rev-vdW-DF2 run on the reaction NO* → N* + O* on Si-terminated tetragonal MoSi2(112) (remark: this method missed its lab check; the surface itself rearranges) finished: activation barrier from the adsorbed reactant = 0.16 eV
binary-encounter-Bethe (BEB) theory on Hartree-Fock orbitals with an ωB97M-V threshold run on gaseous SiCpF, name: (cyclopentadienyl)fluorosilicon (remark: not checked against measurements) finished: total electron-impact ionization cross section at 70 eV = 14.4 Å², total electron-impact ionization cross section at 100 eV = 14.1 Å², total electron-impact ionization cross section at 200 eV = 11.2 Å², total electron-impact ionization cross section at 500 eV = 6.63 Å², total electron-impact ionization cross section at 1000 eV = 4.04 Å²
LAK on r2SCAN geometries run on amorphous indium gallium zinc oxide with an atomic ratio of In:Ga:Zn = 1:3:6, Zn atom (bonded to 3 O and 1 H; to 4 O without the defect; 1.65 Å from the defect) at an O vacancy holding one H (charge -1; as H on metal; the missing O was bonded to 1 Ga and 2 Zn; nearest metals Ga at 1.5 Å, Zn at 1.7 Å, Zn at 1.8 Å, Zn at 2.7 Å and Ga at 3.3 Å) (remark: such values missed their lab check; a learned potential made the glass; metals trap two of the electrons, and in HSE06 such forms are almost never as stable as charge +1) finished: quadrupole coupling C_Q of ⁶⁷Zn = 19.1 MHz
PBE0-D3(BJ)//ωB97X-D3(BJ) run on gas-phase dissociation SiH3(nPr) → SiH3 + nPr (remark: not checked against measurements) finished: bond dissociation energy at 0 K = 3.44 eV
r2SCAN+rVV10 run on initially bare Al(111), after adsorbing 7.3 N per nm², reaction N(g) → N(surface), 0.83 nm² cell (remark: this method missed its lab check; a rebuilt layer, which a real surface needn't reach) finished: mean reaction energy (from zero up to this coverage) = -6.58 eV
ωB97M-V//ωB97X-D3(BJ) run on the gas-phase dissociative ionization e⁻ + MoO2Cl2(py) → MoO2Cl(py)⁺ + Cl + 2 e⁻, py: pyridine (remark: not checked against measurements) finished: thermochemical threshold energy at 0 K = 10.18 eV
ωB97X-D3(BJ) run on gaseous MoHF2, name: difluorohydridomolybdenum finished: Hirshfeld charge on the Mo atom = 0.69 e, Hirshfeld charge on the H atom = -0.14 e, Hirshfeld charge on each F atom = -0.27 e, Hirshfeld spin population on the Mo atom = 2.82, Hirshfeld spin population on the H atom = 0.01, Hirshfeld spin population on each F atom = 0.08
r2SCAN run on Ru in P63/mmc, substitutional titanium impurity (TiRu), supercell size: 96 sites finished: middle principal value of the elastic dipole tensor = 3.2 eV, highest principal value of the elastic dipole tensor = 5.5 eV
HSE06+rVV10 on r2SCAN+rVV10 geometries run on one Mo atom on free-standing graphene with a single C vacancy under 6% biaxial tensile strain (remark: the same calculation in r2SCAN+rVV10 missed its lab check) finished: binding energy (at its deepest site, against the free atom, positive if bound) = 8.42 eV, energy relative to the free atom (at the transition state for passing through) = -6.83 eV, energy relative to an adatom on the pristine sheet (at its deepest site) = -7.49 eV, energy relative to an adatom on the pristine sheet (at the transition state for passing through) = -5.90 eV
r2SCAN-D4//PBE0-D3(BJ) run on gas-phase reaction TiCl3(hfac) → TiCl3 + hfac, hfac: hexafluoroacetylacetonato (remark: not checked against measurements) finished: bond dissociation enthalpy at 298 K = 387.9 kJ/mol
HSE06 run on Ta_Zr in free-standing monolayer 1T-ZrSe2 (remark: a charge is only barely stable; such values missed their lab check) finished: transition level above valence band (0/-1) = 1.18 eV, transition level below conduction band (0/-1) = 0.03 eV, transition level relative to the vacuum level (0/-1) = -5.00 eV, transition level above valence band (-1/-2) = 1.48 eV, transition level below conduction band (-1/-2) = -0.27 eV, transition level relative to the vacuum level (-1/-2) = -4.70 eV
r2SCAN+rVV10 run on one Fe atom on defect-free freestanding single-layer 1T-PtS2, transition-state structure for through-plane migration across the sheet finished: distance from the sheet's mid-plane = 0.38 Å, Bader charge of Fe = 1.13 e, Hirshfeld moment of Fe = 3.50 μB, net spin moment = 6 μB, shortest Fe-S distance = 2.24 Å, shortest Fe-Pt distance = 2.39 Å
B2GP-PLYP-D3(BJ)//ωB97X-D3(BJ) run on the gas-phase dissociation ZrH2Cl2 → ZrH2Cl + Cl (remark: not checked against measurements; a structure keeps a stray imaginary mode) finished: bond dissociation energy at 0 K = 5.24 eV
B2GP-PLYP-D3(BJ)//ωB97X-D3(BJ) run on gaseous Co(MeCp), name: (methylcyclopentadienyl)cobalt (remark: not checked against measurements) finished: vertical electron affinity = 0.74 eV, adiabatic electron affinity = 0.77 eV, anion vertical detachment energy = 0.82 eV
ωB97M-V//r2SCAN+rVV10 run on a-SiO2 (4.1 OH/nm²), reaction tBuCOOH → O2CtBu* + H* (by O-H scission, opening one of the surface's Si-O bonds; tBuCOOH = pivalic acid), supercell area of 1.45 nm² (remark: not checked against measurements; one patch of a glass that a learned potential made; the slab has a lower form) finished: reaction energy (from the separated reactants to the adsorbed products, with the surface annealed) = -0.87 eV
r2SCAN ΔSCF on r2SCAN+rVV10 geometries run on clean (001)-oriented C54 TiSi2 surface, surface Ti atom (bonded to 8 Si, and to I and Hf of the adsorbate; level with the adsorbate-free surface's top heavy atom; one of 2 alike) beside intact adsorbed HfI4, adsorbed at a surface density of 0.64 × 10¹⁴ per cm² (remark: its lab check passed, but had no case like this; the thin slab distorts; the surface is metastable, as it has a lower form) finished: core-level Ti 2p3/2 binding-energy shift (relative to the substrate's own line) = 0.55 eV, initial-state part of the Ti 2p3/2 shift (relative to the substrate's own line) = 0.86 eV, final-state (screening) part of the Ti 2p3/2 shift (relative to the substrate's own line) = -0.31 eV